ordered PtGe0.5Si0.5 (Pmma, no. 51), (100) surface, 9.9 Å film by revPBE (remark: doubtful: it includes the strain energy of another functional's geometry) -> E_surf 0.4 J/m^2